At the a learned potential, harmonic, on a structure that the potential relaxed and DFT didn't level, tetragonal GaHgBa4 in P4/mmm, No. 123 shows a lowest Γ-point optical phonon frequency from a machine-learned potential (negative if imaginary) of 23 cm^-1, a maximum phonon frequency at Γ from a machine-learned interatomic potential (no NAC) of 108 cm^-1, a minimum phonon frequency over cell-doubling q-points with a machine-learned interatomic potential (negative values denote imaginary frequencies) of 14 cm^-1, a wavenumber of the largest imaginary mode from a machine-learned force field (written as negative, 0 if absent) of 0 cm^-1, a maximum phonon frequency (machine-learning potential) of 115 cm^-1 and an average phonon frequency from a machine-learning interatomic potential of 66 cm^-1.
At the a learned potential, harmonic, on a structure that the potential relaxed and DFT didn't level, orthorhombic Ta3Ti4In3O20 in Cmm2, No. 35 shows a lowest Γ-point optical phonon frequency from a machine-learned potential (negative if imaginary) of -147 cm^-1, a maximum phonon frequency at Γ from a machine-learned interatomic potential (no NAC) of 858 cm^-1, a minimum phonon frequency over cell-doubling q-points with a machine-learned interatomic potential (negative values denote imaginary frequencies) of -146 cm^-1, a wavenumber of the largest imaginary mode from a machine-learned force field (written as negative, 0 if absent) of -147 cm^-1 and a maximum phonon frequency (machine-learning potential) of 907 cm^-1.